Computed values

Calculations on a (010)-oriented GaZnFe4 surface (No. 12) (8.1 Å film) with DFT-PBEsol yield a surface energy γ of 2.3 J/m2.
Calculations on Pt5Pu (No. 216) with BEEF-vdW (remark: not the ground state) yield a N(E) within ~0.4 eV of EF of 1.594 states/eV per atom, a spin polarisation near the Fermi level of 56.64 % and a maximum local spin moment of 4.708 Bohr magnetons.
With DFT-PBEsol, we obtain for a (11-20)-oriented Nb3TiCN3 surface (No. 160) (4.6 Å film) a mean nearest-neighbour distance of 2.084 angstrom, a slab thickness between the outermost nuclei of 3.206 angstrom and a minimum atomic pair distance r_min of 1.980 angstrom.
With hybrid DFT (HSE06), we obtain for a (001)-oriented α-TeVO4 surface (No. 14) (12.1 Å film) an electron affinity (EA) of 3.8 eV.
With DFT (r2SCAN), we obtain for AgRh3Ni3Pt2 (Cm) a net spin moment of 0.8 Bohr magnetons per atom.
With DFT-PBEsol, we obtain for BaLa2Co (P-3m1) a volume of 34 Å^3/atom.
With optB88-vdW, we obtain for the (110) surface of HfZrRuRh (F-43m) (9.1 Å film) a N(E) within ~0.2 eV of EF of 0.580 states/eV per atom.
Calculations on a (100)-oriented Ga2In2Ca surface (No. 139) (4.6 Å film) with HISS (remark: doubtful) yield a N(E) within ~0.2 eV of EF of 0.384 states/eV per atom.
With DFT (r2SCAN), we obtain for a (101)-oriented Au2Pd3Pt surface (No. 123) (13.6 Å film) a surface energy γ of 1.5 J/m2.
With DD-r2SCANH, we obtain for In substituting for Ti (5-fold site) in HfTi2GeO8 (Cm) (1 in 6) a theoretical largest gap near EF of 4.060 eV, a theoretical ε(lowest unoccupied) − ε(highest occupied) of 4.060 eV, a net μ_spin per cell of 1 Bohr magnetons and a maximum local spin moment of 0.879 Bohr magnetons.
With DFT (r2SCAN), we obtain for a neutral antimony vacancy defect (next to 1 Al and 3 Ga) in AlGa3P2Sb2 (No. 6) (32-atom cell) an average outward movement of the atoms coordinating the defect site of -0.253 angstrom and a maximum host-atom displacement of 0.650 angstrom.
Calculations on Cu2Ag5 (No. 139) with r2SCAN+D3(BJ)-ATM yield a N(E) within ~0.4 eV of EF of 0.268 states/eV per atom.
With MACE-MPA-0 (machine-learned potential), we obtain for Fe2RhOsLa4Si8 (No. 8) a volume of 19 Å^3/atom.
Calculations on Ag5La4Sr (No. 123) with DFT (r2SCAN) yield a N(E) within ~0.2 eV of EF of 0.825 states/eV per atom.
Calculations on Hg19Rb5 (No. 87) with DFT (r2SCAN) yield a N(E) within ~0.4 eV of EF of 0.353 states/eV per atom.
Calculations on a neutral zinc vacancy defect (next to 4 Hf and 4 Zn) in Zn2PdHf (No. 216) (32-atom cell, from the pure elements) with PET-OMAD-S (machine-learned potential) yield a formation enthalpy of 0.6 eV.
With DFT (r2SCAN), we obtain for GaAl5Cu2Ir8 (No. 38) a volume of 13 Å^3/atom.
With N12, we obtain for a (100)-oriented Ag2Au2La surface (No. 139) (10.0 Å film) a WF of 3.3 eV.
Calculations on the (11-20) surface of CdCN2 (R-3m) (12.3 Å film) with DFT (r2SCAN) yield an electron affinity (EA) of 2.5 eV.
Calculations on germanium-site lead in Ag2GeSeTe2 (No. 8) (1 in 6) with DFT-PBEsol yield a theoretical ε(lowest unoccupied) − ε(highest occupied) of 0.000 eV.
With LDA+U+SOC, we obtain for a (100)-oriented TaFePb2O6 surface (No. 87) (5.6 Å film) (remark: not the ground state) a net spin moment of 0.5 Bohr magnetons per atom.
With DFT (r2SCAN), we obtain for a neutral Zn vacancy in La2MnZnN (P4/mmm) (30-atom cell) a N(E) within ~0.4 eV of EF of 0.609 states/eV per atom, a net μ_spin per cell of 0.000 Bohr magnetons and a maximum local spin moment of 3.136 Bohr magnetons.
With rVV10, we obtain for an ultrathin sheet of Bi2Sb4S3Te6 (No. 8) (2 layers) a directional harmonic mean hole mass ⟨1/mh*⟩⁻¹ of 0.365 m_0.
Calculations on a neutral boron-on-nickel antisite defect in Ni6BSn2 (No. 225) (36-atom cell, from the pure elements) with DFT (LDA) (remark: doubtful: it includes the strain energy of another functional's geometry) yield a formation enthalpy of 1.2 eV.